Computed values

## BaIr2O6 in P-31m, trigonal
HSE06 results
net magnetization: 0.00 μB/atom

## CaAl2Si2-type BaCd2As2
r2SCAN+rVV10 results
net magnetization: 0.00 μB/atom

## Ga2Ti2O7 in P21/c, monoclinic, Co substitutional on Ga
r2SCAN, against HSE06's band edges results
defect donor level below the conduction band edge: 3.94 eV
acceptor ionization energy: 2.65 eV
depth of the defect's deepest level from the nearer band edge: 2.37 eV

## ilmenite-type MnGeO3 in R-3
HSE06 results
computed band gap E_g: 3.57 eV

## IrSbTe in P213, cubic
r²SCAN results
net magnetization: 0.00 μB/atom

## Gd3Pd6Ga2 in Im-3m, cubic
r²SCAN results
bulk modulus K: 103 GPa

## triazidoheptazine in P63/m, hexagonal
DD-r2SCANH results
DD-r²SCANH direct–fundamental gap difference E_g,dir − E_g: 0.00 eV

## Rb2AgBiF6 in Fm-3m, cubic
optB86b-vdW results
formation enthalpy: -2.35 eV atom⁻¹

## FeCoSi2 in P21, monoclinic
r²SCAN results
mass density: 6.64 g/cc
formation energy with respect to competing phases: -12 meV atom⁻¹
cohesive energy E_c: 5.07 eV atom⁻¹
N(E_F): 0.14 per eV per atom

## Lu2In(21-30) in P63/mmc, hexagonal
r2SCAN+rVV10 results
surface energy γ: 1.30 J/m²

## Zn3BeTe4(310) in P-43m, cubic
r²SCAN results
remark: perhaps lowered by a distortion
surface energy γ: 0.48 J/m²

## Rh3SnB(100) in Pm-3m, cubic
r²SCAN results
WF: 4.17 eV

## ZrRu3C in Pm-3m, cubic, compare: mixture
BEEF-vdW results
energy of formation ΔE_f at the BEEF-vdW level: -0.334 eV atom⁻¹
BEEF-vdW ensemble spread in E_form: 0.061 eV atom⁻¹
ensemble error estimate for the energy with respect to the mixture of competing phases: 52 meV atom⁻¹
share of ensemble functionals that energetically favor it over the mixture of competing phases: 45 %

## ScGeO3 in P-31m, trigonal
r²SCAN results
V/N: 14.0 Å³/atom

## Cs6OBr4(10-10) in R-3c, rhombohedral
r2SCAN+rVV10 results
surface energy γ: 0.27 J/m²

## CaLaMnNbO6 in Pc, monoclinic
r²SCAN results
formation enthalpy: -3.10 eV atom⁻¹